Compound  Case  Theory  Remark  Charge state stable throughout the band gap of Si₀.₇₅Ge₀.₂₅ [e]
Si dangling bond (backed by two Si and one Ge) with N in place of the Si near the interface of SiO2 on Si0.75Ge0.25(110) strained to Si  0.9 Å into the Si0.75Ge0.25 from interface 2  r2SCAN  one site in one model; shallow levels aren't counted  0.00